First-principles data

- a-Si$_2$N$_2$O slab carrying 1.7 NH$_2$, 3.4 OH and 3.4 NH per nm² of surface, etch step (*NH)2(*O)Si(OH) + HF(g) → (*NH)2SiF(OH) + *OH (HF breaking the Si-O back bond), at the Si that starts bonded to O at 1.62, O at 1.66, N at 1.70 and N at 1.73 Å, whose 1.66 Å bond breaks, 1.18 nm² cell: r²SCAN+rVV10 (remark: its edge-sharing tetrahedra may be unusually reactive; one patch of a glass that a learned potential made; one site of one small amorphous model; the product has a lower form; the surface is metastable, as it has a lower form) interatomic distance between the newly bonded Si and F atoms in the product 1.60 Å, interatomic distance between the newly bonded O and H atoms in the product 0.97 Å
- H/Si(110) at a coverage of one H on every top-layer Si atom, etch step (*Si)(*SiH)2Si• + COF2(g) → (*Si)(*SiH)2SiF + COF(g) (the dangling bond taking F from COF2), 1.25 nm² cell: r²SCAN+rVV10 interatomic distance between the newly bonded Si and F atoms in the product 1.62 Å
- a-SiO$_2$ (4.1 F/nm²), etch step (*O)3SiF + FNO(g) → (*O)2SiF2 + *ONO (FNO breaking the Si-O back bond), at the Si that starts bonded to F at 1.56, O at 1.61, O at 1.62 and O at 1.64 Å, whose 1.64 Å bond breaks, 1.45 nm² cell: r²SCAN+rVV10 (remark: one patch of a glass that a learned potential made; one site of one small amorphous model; the surface is metastable, as it has a lower form) interatomic distance between the newly bonded Si and F atoms in the product 1.57 Å, interatomic distance between the newly bonded O and N atoms in the product 1.55 Å